Crystal  Theory  Result
Pt(111) surface under +2% strain at 110 °C and 10000 Pa  VASP (RPBE)  minimum site-exchange energy with the second layer 0.00 eV; E_a(OH + H) 0.73 eV; log10 of the surface cleaning time in seconds 2.92
platinum on the (0001) face of ruthenium (temperature 300 °C, pressure 100 Pa)  Ours   (PBE)  minimum site-exchange energy with the second layer 0.61 eV; E_act for O + H 0.67 eV; E_a(OH + H) 0.28 eV
Cu3Pt/Re(0001) at −0.2% strain, 190 °C  VASP (RPBE)  minimum site-exchange energy with the second layer 0.80 eV; ν_M–CO (atop) 466 cm⁻¹; stretching frequency ν(C–O) for top-site CO 2050 cm⁻¹
Pd(111) at 300 °C with a lattice strain of −2%  RPBE  minimum site-exchange energy with the second layer 0.00 eV; adsorption energy per adsorbed CO -1.58 eV
Os3Pt/Os(0001), 150 °C, 100 Pa  Ours   (PBE)  minimum site-exchange energy with the second layer 1.25 eV; E_act for O + H 1.62 eV; E_a(OH + H) 0.72 eV; log10 of the surface cleaning time in seconds 5.99
Cu on Ru(0001) at 200 °C and 100 Pa with −1% applied strain  Ours   (PBE)  minimum site-exchange energy with the second layer 1.28 eV; E_act for O + H 1.08 eV; log10 of the surface cleaning time in seconds -0.95
Ir₃Au on Ru(0001) at a strain of −1%, a temperature of 100 °C and a pressure of 10000 Pa  VASP (RPBE)  minimum site-exchange energy with the second layer 0.08 eV; E_a(OH + H) 0.75 eV; log10 of the surface cleaning time in seconds 2.98
Rh₃Au on Re-covered Ir(111) with an applied strain of +1.5% at 110 °C  VASP (RPBE)  minimum site-exchange energy with the second layer 0.86 eV; ν_M–CO (atop) 435 cm⁻¹; stretching frequency ν(C–O) for top-site CO 2024 cm⁻¹
Pt overlayer on Co/Ru(0001) held at 200 °C  RPBE  minimum site-exchange energy with the second layer 0.44 eV
Os(0001) surface under +0.5% strain at 25 °C and 100 Pa  VASP (RPBE)  minimum site-exchange energy with the second layer 0.00 eV; E_act for O + H 1.49 eV; log10 of the surface cleaning time in seconds 11.1
Pd₃Au on Pt/Au(111) at a temperature of 250 °C  VASP (RPBE)  minimum site-exchange energy with the second layer 0.05 eV; adsorption energy per adsorbed CO -1.74 eV; ν_M–CO (atop) 453 cm⁻¹; stretching frequency ν(C–O) for top-site CO 2060 cm⁻¹
Pt₃Ag/Re(0001) (ε = −0.5%, T = 180 °C)  VASP (RPBE)  minimum site-exchange energy with the second layer 0.95 eV; ν_M–CO (atop) 440 cm⁻¹; stretching frequency ν(C–O) for top-site CO 2048 cm⁻¹
Pt₃Zn on Co/Ru(0001) at a temperature of 200 °C  VASP (RPBE)  minimum site-exchange energy with the second layer 0.66 eV; ν_M–CO (atop) 436 cm⁻¹; stretching frequency ν(C–O) for top-site CO 2057 cm⁻¹; T_des 232 K; coverage of CO 0.00 ML
surface layer of Ir₃Au on the (111) face of iridium  VASP (RPBE)  minimum site-exchange energy with the second layer 1.17 eV; height of OH above the scaling line 0.19 eV; oxygen reduction overpotential 0.938 V; dissolution potential U_diss 1.16 V
Rh₃Pt layer on the (0001) face of ruthenium held at 250 °C and 1000 Pa  VASP (RPBE)  minimum site-exchange energy with the second layer 0.36 eV; E_act for O + H 1.24 eV; E_a(OH + H) 0.83 eV; log10 of the surface cleaning time in seconds -0.05
Cu₃Ga on Ir(111) at a strain of −1%, a temperature of 300 °C and a pressure of 10000 Pa  RPBE  minimum site-exchange energy with the second layer 0.83 eV; E_act for O + H 1.15 eV
Rh(111) surface under −1% strain at 135 °C and 100 Pa  Ours   (PBE)  minimum site-exchange energy with the second layer 0.00 eV; E_act for O + H 1.08 eV; log10 of the surface cleaning time in seconds -0.45
Au3Ag/Ir(111), 200 °C, 1000 Pa  RPBE  minimum site-exchange energy with the second layer 1.46 eV; E_act for O + H 0.55 eV; E_a(OH + H) 0.50 eV
Cu(111) surface under +2% strain at 400 °C and 100 Pa  RPBE  minimum site-exchange energy with the second layer 0.00 eV; E_act for O + H 1.05 eV
Rh₃Sn on Rh(111) at a strain of −1%, a temperature of 180 °C and a pressure of 100 Pa  RPBE  minimum site-exchange energy with the second layer 1.22 eV; E_act for O + H 1.17 eV
platinum on the (111) face of iridium (temperature 40 °C, pressure 10000 Pa)  VASP (RPBE)  minimum site-exchange energy with the second layer 0.46 eV; E_act for O + H 1.02 eV; E_a(OH + H) 0.60 eV; log10 of the surface cleaning time in seconds 2.57
Cu on Ni(111) at 220 °C and 100 Pa with +1% applied strain  RPBE  minimum site-exchange energy with the second layer 0.29 eV; E_act for O + H 1.10 eV; E_a(OH + H) 1.01 eV
Pt₃Au on Pt(111) at a strain of −1.5%, a temperature of 62 °C and a pressure of 10000 Pa  RPBE  minimum site-exchange energy with the second layer 0.40 eV; E_act for O + H 0.93 eV; E_a(OH + H) 0.24 eV
Pd₃Rh overlayer on Ir-covered Ru(0001) (strain +2%)  Ours   (PBE)  minimum site-exchange energy with the second layer 0.26 eV; height of OH above the scaling line -0.16 eV; oxygen reduction overpotential 1.33 V; HER overpotential η_HER 0.39 V
Pd3Sn/Ir(111) at +1.2% strain, 150 °C  VASP (RPBE)  minimum site-exchange energy with the second layer 0.90 eV; adsorption energy per adsorbed CO -0.861 eV; ν_M–CO (atop) 407 cm⁻¹; stretching frequency ν(C–O) for top-site CO 2059 cm⁻¹
copper on the (111) face of rhodium (temperature 250 °C, pressure 100 Pa)  Ours   (PBE)  minimum site-exchange energy with the second layer 0.37 eV; E_act for O + H 1.14 eV; log10 of the surface cleaning time in seconds -1.07
Pt₃Sn on Ru(0001) at a strain of +1%, a temperature of 170 °C and a pressure of 10000 Pa  VASP (RPBE)  minimum site-exchange energy with the second layer 1.03 eV; E_act for O + H 0.72 eV; E_a(OH + H) 0.75 eV; log10 of the surface cleaning time in seconds 0.36
Pt₃Au on Os(0001) at a strain of −1.5%, a temperature of 105 °C and a pressure of 10000 Pa  RPBE  minimum site-exchange energy with the second layer 1.69 eV; E_act for O + H 0.80 eV; E_a(OH + H) 0.32 eV
Ag₃Pd on Pd(111) at a strain of −1%, a temperature of 300 °C and a pressure of 2 Pa  Ours   (PBE)  minimum site-exchange energy with the second layer 0.13 eV; E_act for O + H 0.73 eV; log10 of the surface cleaning time in seconds -2.74
platinum on the (111) face of rhodium (temperature 250 °C, pressure 100 Pa)  Ours   (PBE)  minimum site-exchange energy with the second layer 0.29 eV; E_act for O + H 0.77 eV; E_a(OH + H) 0.20 eV; log10 of the surface cleaning time in seconds -4.04
Pd₃Au/Re(0001) (ε = −2%, T = 180 °C)  Ours   (PBE)  minimum site-exchange energy with the second layer 1.23 eV; adsorption energy per adsorbed CO -1.11 eV; ν_M–CO (atop) 393 cm⁻¹; stretching frequency ν(C–O) for top-site CO 2052 cm⁻¹
Ag₃Pd/Ag(111) at 50 °C  RPBE  minimum site-exchange energy with the second layer -0.19 eV